{"compound": "PbCdSeTe", "space_group": "R3m, No. 160", "method": "PET-OMAD-S (machine-learned potential)", "elastic stiffness coefficient c44 [GPa]": 25.33, "Poisson's ratio ν_H in the Hill approximation": 0.314, "polycrystalline longitudinal sound velocity [km s⁻¹]": 3.141, "shear sound speed (polycrystalline) [km s⁻¹]": 1.635, "Θ_D (elastic) [K]": 180.4}
{"compound": "Mg2Pb5S4Se3", "space_group": "R3m", "method": "PET-OMat-S (machine-learned potential)", "elastic stiffness coefficient c44 [GPa]": 35.32, "Poisson's ratio ν_H in the Hill approximation": 0.289, "polycrystalline longitudinal sound velocity [km s⁻¹]": 3.548, "shear sound speed (polycrystalline) [km s⁻¹]": 1.933, "Θ_D (elastic) [K]": 217.8}
{"compound": "ordered TaCuSiAs0.5P0.5", "space_group": "P4mm, No. 99", "method": "PET-OMat-S (machine-learned potential)", "elastic stiffness coefficient c44 [GPa]": 25.59, "Poisson's ratio ν_H in the Hill approximation": 0.362, "polycrystalline longitudinal sound velocity [km s⁻¹]": 4.830, "shear sound speed (polycrystalline) [km s⁻¹]": 2.247, "Θ_D (elastic) [K]": 307.5}
{"compound": "ordered In0.6Al0.4P0.6Sb0.4", "space_group": "R3m, No. 160", "method": "PET-OMat-S (machine-learned potential)", "elastic stiffness coefficient c44 [GPa]": 24.35, "Poisson's ratio ν_H in the Hill approximation": 0.279, "hardness (Vickers, empirical estimate) [GPa]": 4.050, "polycrystalline longitudinal sound velocity [km s⁻¹]": 4.466, "shear sound speed (polycrystalline) [km s⁻¹]": 2.472, "Θ_D (elastic) [K]": 270.6}
{"compound": "ordered CdSnS1.5Se0.5", "space_group": "R3m, No. 160", "method": "PBEsol", "elastic stiffness coefficient c44 [GPa]": 35.38, "Poisson's ratio ν_H in the Hill approximation": 0.320, "polycrystalline longitudinal sound velocity [km s⁻¹]": 4.252, "shear sound speed (polycrystalline) [km s⁻¹]": 2.189, "Θ_D (elastic) [K]": 259.4}
{"compound": "CdHg2Zn2Se5", "space_group": "R3m", "method": "PET-OMAD-S (machine-learned potential)", "elastic stiffness coefficient c44 [GPa]": 16.27, "Poisson's ratio ν_H in the Hill approximation": 0.351, "polycrystalline longitudinal sound velocity [km s⁻¹]": 3.426, "shear sound speed (polycrystalline) [km s⁻¹]": 1.641, "Θ_D (elastic) [K]": 185.4}
{"compound": "BaGe2Si2", "space_group": "P-3m1, No. 164", "method": "PET-OMat-S (machine-learned potential)", "elastic stiffness coefficient c44 [GPa]": 40.87, "Poisson's ratio ν_H in the Hill approximation": 0.301, "polycrystalline longitudinal sound velocity [km s⁻¹]": 3.955, "shear sound speed (polycrystalline) [km s⁻¹]": 2.110, "Θ_D (elastic) [K]": 241.0}
{"compound": "stannite Ag2ZnSnTe4", "method": "PBEsol", "elastic stiffness coefficient c44 [GPa]": 21.23, "Poisson's ratio ν_H in the Hill approximation": 0.357, "polycrystalline longitudinal sound velocity [km s⁻¹]": 3.310, "shear sound speed (polycrystalline) [km s⁻¹]": 1.561, "Θ_D (elastic) [K]": 166.1}
{"compound": "In2SeS", "space_group": "R3m", "method": "PBEsol", "elastic stiffness coefficient c44 [GPa]": 17.36, "Poisson's ratio ν_H in the Hill approximation": 0.306, "polycrystalline longitudinal sound velocity [km s⁻¹]": 3.468, "shear sound speed (polycrystalline) [km s⁻¹]": 1.833, "Θ_D (elastic) [K]": 211.0}
{"compound": "Ca2CuGa", "space_group": "Fm-3m, No. 225", "method": "HSE06", "elastic stiffness coefficient c44 [GPa]": 34.67, "Poisson's ratio ν_H in the Hill approximation": 0.255, "polycrystalline longitudinal sound velocity [km s⁻¹]": 4.301, "shear sound speed (polycrystalline) [km s⁻¹]": 2.467, "Θ_D (elastic) [K]": 282.0}
{"compound": "Pb2AlTaO6", "space_group": "P4/mmm, No. 123", "method": "MACE-MPA-0 (machine-learned potential)", "elastic stiffness coefficient c44 [GPa]": 105.3, "Poisson's ratio ν_H in the Hill approximation": 0.262, "polycrystalline longitudinal sound velocity [km s⁻¹]": 5.633, "shear sound speed (polycrystalline) [km s⁻¹]": 3.199, "Θ_D (elastic) [K]": 453.8}
{"compound": "MnCrAl", "space_group": "P4/nmm, No. 129", "method": "PET-OMat-S (machine-learned potential)", "elastic stiffness coefficient c44 [GPa]": 123.3, "Poisson's ratio ν_H in the Hill approximation": 0.236, "polycrystalline longitudinal sound velocity [km s⁻¹]": 7.204, "shear sound speed (polycrystalline) [km s⁻¹]": 4.234, "Θ_D (elastic) [K]": 610.1}
{"compound": "RhCu2Al3", "space_group": "P-3m1", "method": "PET-MAD-S 1.6 (machine-learned potential)", "elastic stiffness coefficient c44 [GPa]": 54.55, "Poisson's ratio ν_H in the Hill approximation": 0.296, "polycrystalline longitudinal sound velocity [km s⁻¹]": 5.841, "shear sound speed (polycrystalline) [km s⁻¹]": 3.143, "Θ_D (elastic) [K]": 444.7}
{"compound": "SrHOBr", "space_group": "P63mc, No. 186", "method": "SevenNet-0 (machine-learned potential)", "elastic stiffness coefficient c44 [GPa]": 8.98, "Poisson's ratio ν_H in the Hill approximation": 0.313, "polycrystalline longitudinal sound velocity [km s⁻¹]": 3.688, "shear sound speed (polycrystalline) [km s⁻¹]": 1.925, "Θ_D (elastic) [K]": 232.5}
{"compound": "InAl2NP2", "space_group": "P3m1, No. 156", "method": "PBEsol", "elastic stiffness coefficient c44 [GPa]": 37.11, "Poisson's ratio ν_H in the Hill approximation": 0.299, "hardness (Vickers, empirical estimate) [GPa]": 6.747, "polycrystalline longitudinal sound velocity [km s⁻¹]": 6.529, "shear sound speed (polycrystalline) [km s⁻¹]": 3.499, "Θ_D (elastic) [K]": 439.4}
{"compound": "Co3CuN", "space_group": "Pm-3m", "method": "HSE12", "elastic stiffness coefficient c44 [GPa]": 86.85, "largest single-site spin moment (m_max) [Bohr magnetons]": 1.983, "Poisson's ratio ν_H in the Hill approximation": 0.285, "polycrystalline longitudinal sound velocity [km s⁻¹]": 6.380, "shear sound speed (polycrystalline) [km s⁻¹]": 3.499, "Θ_D (elastic) [K]": 528.2}
{"compound": "HfTi2Pt4Sb4", "space_group": "I-42m, No. 121", "method": "PET-MAD-S 1.6 (machine-learned potential)", "elastic stiffness coefficient c44 [GPa]": 45.01, "Poisson's ratio ν_H in the Hill approximation": 0.354, "polycrystalline longitudinal sound velocity [km s⁻¹]": 3.779, "shear sound speed (polycrystalline) [km s⁻¹]": 1.798, "Θ_D (elastic) [K]": 214.1}
{"compound": "ordered Rb0.5Li2.5Bi", "space_group": "P3m1, No. 156", "method": "SG4", "elastic stiffness coefficient c44 [GPa]": 3.78, "Poisson's ratio ν_H in the Hill approximation": 0.261}
{"compound": "ordered Mg0.375Cd0.625S0.625Te0.375", "space_group": "P3m1, No. 156", "method": "PBEsol", "elastic stiffness coefficient c44 [GPa]": 11.87, "Poisson's ratio ν_H in the Hill approximation": 0.368, "polycrystalline longitudinal sound velocity [km s⁻¹]": 3.897, "shear sound speed (polycrystalline) [km s⁻¹]": 1.781, "Θ_D (elastic) [K]": 198.4}
{"compound": "MgBe2Zn2Se5", "space_group": "R3m", "method": "PET-OMAD-S (machine-learned potential)", "elastic stiffness coefficient c44 [GPa]": 20.93, "Poisson's ratio ν_H in the Hill approximation": 0.310, "polycrystalline longitudinal sound velocity [km s⁻¹]": 4.692, "shear sound speed (polycrystalline) [km s⁻¹]": 2.463, "Θ_D (elastic) [K]": 298.1}
{"compound": "BaCuAl2", "space_group": "R-3m, No. 166", "method": "PET-OMat-S (machine-learned potential)", "elastic stiffness coefficient c44 [GPa]": 17.71, "Poisson's ratio ν_H in the Hill approximation": 0.238, "polycrystalline longitudinal sound velocity [km s⁻¹]": 4.394, "shear sound speed (polycrystalline) [km s⁻¹]": 2.576, "Θ_D (elastic) [K]": 290.9}
{"compound": "Sc3ZnGa3Ge2", "space_group": "P-62m, No. 189", "method": "MACE-MPA-0 (machine-learned potential)", "elastic stiffness coefficient c44 [GPa]": 50.96, "Poisson's ratio ν_H in the Hill approximation": 0.321, "polycrystalline longitudinal sound velocity [km s⁻¹]": 4.792, "shear sound speed (polycrystalline) [km s⁻¹]": 2.461, "Θ_D (elastic) [K]": 313.3}
{"compound": "ordered CsAgSe0.5Te0.5", "space_group": "P4mm, No. 99", "method": "SevenNet-0 (machine-learned potential)", "elastic stiffness coefficient c44 [GPa]": 9.62, "Poisson's ratio ν_H in the Hill approximation": 0.308, "polycrystalline longitudinal sound velocity [km s⁻¹]": 2.500, "shear sound speed (polycrystalline) [km s⁻¹]": 1.317, "Θ_D (elastic) [K]": 134.4}
{"compound": "AgInSn2", "space_group": "P4/mmm", "method": "PET-MAD-S 1.6 (machine-learned potential)", "elastic stiffness coefficient c44 [GPa]": 11.03, "Poisson's ratio ν_H in the Hill approximation": 0.417, "polycrystalline longitudinal sound velocity [km s⁻¹]": 2.703, "shear sound speed (polycrystalline) [km s⁻¹]": 1.021, "Θ_D (elastic) [K]": 119.5}
{"compound": "TaNbMoRh", "space_group": "F-43m", "method": "PBEsol", "elastic stiffness coefficient c44 [GPa]": 91.09, "unscreened plasma energy averaged over polarisation directions [eV]": 5.332, "ρ × λ (directional average) [10⁻¹⁶ Ω m²]": 7.821, "Poisson's ratio ν_H in the Hill approximation": 0.333, "polycrystalline longitudinal sound velocity [km s⁻¹]": 5.457, "shear sound speed (polycrystalline) [km s⁻¹]": 2.730}
{"compound": "Hg6S2Se3Te", "space_group": "P3m1", "method": "PET-OMat-S (machine-learned potential)", "elastic stiffness coefficient c44 [GPa]": 12.34, "Poisson's ratio ν_H in the Hill approximation": 0.343, "polycrystalline longitudinal sound velocity [km s⁻¹]": 2.841, "shear sound speed (polycrystalline) [km s⁻¹]": 1.387, "Θ_D (elastic) [K]": 148.5}
{"compound": "ordered Hg0.4Zn0.6S0.6Se0.4", "space_group": "R3m, No. 160", "method": "PET-MAD-S 1.6 (machine-learned potential)", "elastic stiffness coefficient c44 [GPa]": 19.82, "Poisson's ratio ν_H in the Hill approximation": 0.339, "polycrystalline longitudinal sound velocity [km s⁻¹]": 3.818, "shear sound speed (polycrystalline) [km s⁻¹]": 1.886, "Θ_D (elastic) [K]": 220.7}
{"compound": "Nb3IrPt2", "space_group": "P4/mmm, No. 123", "method": "PET-OMat-S (machine-learned potential)", "elastic stiffness coefficient c44 [GPa]": 134.4, "Poisson's ratio ν_H in the Hill approximation": 0.296, "polycrystalline longitudinal sound velocity [km s⁻¹]": 5.042, "shear sound speed (polycrystalline) [km s⁻¹]": 2.713, "Θ_D (elastic) [K]": 354.9}
{"compound": "InAl2PAs2", "space_group": "I-4m2, No. 119", "method": "PET-MAD-S 1.6 (machine-learned potential)", "elastic stiffness coefficient c44 [GPa]": 48.42, "Poisson's ratio ν_H in the Hill approximation": 0.266, "hardness (Vickers, empirical estimate) [GPa]": 5.594, "polycrystalline longitudinal sound velocity [km s⁻¹]": 5.344, "shear sound speed (polycrystalline) [km s⁻¹]": 3.017, "Θ_D (elastic) [K]": 347.5}
{"compound": "ZrTiBSe", "space_group": "P-6m2", "method": "MACE-MPA-0 (machine-learned potential)", "elastic stiffness coefficient c44 [GPa]": 102.8, "Poisson's ratio ν_H in the Hill approximation": 0.252, "polycrystalline longitudinal sound velocity [km s⁻¹]": 6.654, "shear sound speed (polycrystalline) [km s⁻¹]": 3.832, "Θ_D (elastic) [K]": 501.0}
{"compound": "ordered TiPtGe0.5Si0.5", "space_group": "R3m, No. 160", "method": "SevenNet-0 (machine-learned potential)", "elastic stiffness coefficient c44 [GPa]": 18.67, "Poisson's ratio ν_H in the Hill approximation": 0.435, "polycrystalline longitudinal sound velocity [km s⁻¹]": 4.371, "shear sound speed (polycrystalline) [km s⁻¹]": 1.485, "Θ_D (elastic) [K]": 193.5}
{"compound": "FeGeF6", "space_group": "R-3, No. 148", "method": "PET-OMat-S (machine-learned potential)", "elastic stiffness coefficient c44 [GPa]": 37.30, "Poisson's ratio ν_H in the Hill approximation": 0.122, "polycrystalline longitudinal sound velocity [km s⁻¹]": 3.789, "shear sound speed (polycrystalline) [km s⁻¹]": 2.486, "Θ_D (elastic) [K]": 342.1}